Simulation summary

B2 YRh (space group Pm3̄m) by DFT (PBEsol) => bulk elastic modulus 121 GPa
Nb-W compound NbW₃ (space group P4/mmm) by r2SCAN meta-GGA => bulk elastic modulus 282 GPa
half-Heusler MgCuBi by PET-OMAD-S (machine-learned potential) => bulk elastic modulus 59 GPa
hexagonal lanthanum sesquioxide, under 2 GPa by DFT (PBEsol) => bulk elastic modulus 132 GPa; vs expt.: La2O3 (A-type hexagonal, P-3m1) at ambient pressure: bulk modulus = 113 GPa
BeCdSSe (space group P3m1) by PBEsol+D3(BJ) => bulk elastic modulus 68 GPa
α-elemental tin (space group Fd3̄m), under 6 GPa by DFT (PBEsol) => bulk elastic modulus 69 GPa; vs expt.: Sn (Fd-3m) at ambient pressure: bulk modulus = 42.5 GPa (semiconducting form)
full-Heusler ScPd₂Sn by PET-OMAD-S (machine-learned potential) => bulk elastic modulus 128 GPa
Al₂PSb (space group R3m) by PET-OMAD-S (machine-learned potential) => bulk elastic modulus 64 GPa